{"formula": "ordered Sn0.5Ge0.5", "sg": "P3m1, #156", "xc": "HSE06", "computed band gap [eV]": 0.00}
{"formula": "BiCl3", "case": "isolated sheet, -1.6% uniaxial strain in its plane, at right angles to a shortest lattice vector", "xc": "revPBE", "computed band gap [eV]": 3.47}
{"formula": "K2MgCrF6", "sg": "I4/mmm", "case": "at 2.5 GPa", "xc": "PBE0", "computed band gap [eV]": 5.09}
{"formula": "CdZnGa4O8", "sg": "C2/m", "case": "+0.5% biaxial strain in the (001) plane", "xc": "PBE+D3", "computed band gap [eV]": 0.71}
{"formula": "ZrPtS4", "sg": "P2/m, #10", "xc": "rev-vdW-DF2", "computed band gap [eV]": 0.59}
{"formula": "AuAg9In2", "sg": "Cmmm", "case": "-1.6% uniaxial strain along [100]", "xc": "PBEsol", "computed band gap [eV]": 0.00}
{"formula": "ordered Mo0.5W0.5N", "sg": "P3m1, #156", "xc": "WC", "computed band gap [eV]": 0.00}
{"formula": "GeZrN2", "sg": "P4/mmm, #123", "xc": "PW91", "computed band gap [eV]": 0.00}
{"formula": "CsKS", "sg": "F-43m", "xc": "GW (G₀W₀@PBE)", "computed band gap [eV]": 3.55}
{"formula": "ordered Si0.5Sn0.5", "sg": "R3m, #160", "case": "+1.8% shear strain between [1-100] and [11-20]", "xc": "PBEsol", "computed band gap [eV]": 0.00}
{"formula": "TiAl3C3", "sg": "P63/mmc, #194", "xc": "LAK", "computed band gap [eV]": 0.00}
{"formula": "HgBe3S4", "sg": "P3m1, #156", "xc": "LDA", "computed band gap [eV]": 0.84}
{"formula": "NbWAs2P2", "sg": "Cm, #8", "case": "-1.5% uniaxial strain along [001]", "xc": "PBEsol", "computed band gap [eV]": 0.00}
{"formula": "AgCuAl", "sg": "P3m1, #156", "case": "+6.75% shear strain between [1-100] and [11-20]", "xc": "PBEsol", "computed band gap [eV]": 0.00}
{"formula": "CsCl-type ZnY", "xc": "PBE", "computed band gap [eV]": 0.00, "lab value": "band gap 0 eV (a metal, no gap)"}
{"formula": "anatase TiO2", "sg": "I41/amd", "case": "at 4.5 GPa", "xc": "PBE0", "computed band gap [eV]": 4.31, "lab value": "TiO2 (anatase, I41/amd) at ambient pressure: band gap 3.2 eV"}